Computed values

MACE-MPA-0 (machine-learned potential) run on InGa₃N₃Sb in Pmm2, uniaxially strained by +1.6% along [100], zero transverse strain finished: energy relative to the unstrained cell = 1.995 meV/atom, uniaxial stress, positive in tension = 2.432 GPa
MEAM (force field) run on MnFeCo₃Ni₃ in P4̄m2, (001)-plane biaxial strain: +3.6% finished: energy relative to the unstrained cell = 19.98 meV/atom, mean in-plane stress, positive in tension = 7.280 GPa